Simulation summary

compound, symmetry, case, method, remark, result
CGe2La2Mn2, C2/m, "(010) face, d_slab = 6.1 Å", HSE06 hybrid DFT, -, density of electronic states g(E) within roughly 0.2 eV on either side of the Fermi level 0.278 states/eV per atom; spin polarisation in the vicinity of the Fermi level 49.70 %; largest single-site spin moment (m_max) 3.268 μB
Fe3Ni2Pt, P4/mmm, -, r2SCAN meta-GGA, -, density of electronic states g(E) within roughly 0.2 eV on either side of the Fermi level 0.685 states/eV per atom; spin polarisation in the vicinity of the Fermi level -58.57 %; largest single-site spin moment (m_max) 3.094 μB
OSiZr3, Cmcm, -, r2SCAN+SOC, -, density of electronic states g(E) within roughly 0.2 eV on either side of the Fermi level 0.327 states/eV per atom
B19 MoRh, -, -, DFT (PBEsol), -, density of electronic states g(E) within roughly 0.2 eV on either side of the Fermi level 0.771 states/eV per atom; ⟨v_F⟩ 5.169 10⁵ m/s
Ga2Mg5Rh4, P-1, "(001) face, d_slab = 22.4 Å", optB86b-vdW, -, density of electronic states g(E) within roughly 0.2 eV on either side of the Fermi level 0.326 states/eV per atom
Rh2SrZn2, I4/mmm, "(100) face, d_slab = 6.4 Å", r2SCAN meta-GGA, -, density of electronic states g(E) within roughly 0.2 eV on either side of the Fermi level 0.816 states/eV per atom
PbTe3, P4/nmm, "(100) face, d_slab = 8.9 Å", DFT (PBEsol), doubtful, density of electronic states g(E) within roughly 0.2 eV on either side of the Fermi level 0.406 states/eV per atom
Fe3GeSn, R-3m, -, r2SCAN meta-GGA, -, density of electronic states g(E) within roughly 0.2 eV on either side of the Fermi level 0.582 states/eV per atom; spin polarisation in the vicinity of the Fermi level -16.37 %; largest single-site spin moment (m_max) 2.586 μB